{"formula": "(101)-oriented α-cristobalite SiO2 with a single-silanol surface concentration of 4.9 × 10¹⁴ cm⁻²", "case": "C atom (in C3H7Cl2HfO; bonded to 3 H and C; one of 2 alike) of the adsorbed product of the step O-HfCl3* + iPrOH → O-HfCl2(OiPr)* + HCl (earlier: HfCl4 binds at O-H and loses Cl as HCl), θ = 0.61 nm⁻²", "xc": "HSE06 ΔSCF on r²SCAN+rVV10 geometries", "remark": "not checked against measurements; the product may have lower forms", "C 1s core-level shift (CLS) relative to C bonded to 3 H and C in gas-phase iPrOH, averaged over 2 such atoms [eV]": -0.66}
{"formula": "amorphous HfO2 with 6.7 OH per nm²", "case": "C atom (bonded to 3 H and N; one of 8 alike) of intact adsorbed Hf(NMe2)4, coverage 0.84 per nm²", "xc": "r²SCAN ΔSCF on r²SCAN+rVV10 geometries", "remark": "not checked against measurements; one small patch, and a learned potential made the glass; at best metastable, as a reacted form is lower; a bond of the surface opens", "C 1s binding-energy shift relative to gas-phase Hf(NMe2)4 (C bonded to 3 H and N), averaged over 8 atoms of this kind [eV]": -0.62, "initial-state C 1s chemical shift relative to C bonded to 3 H and N in gaseous Hf(NMe2)4, averaged over 8 such sites [eV]": 0.13, "C 1s core-level shift, final-state (screening) term, referenced to the average over 8 C bound to 3 H and N in gaseous TDMAH [eV]": -0.75}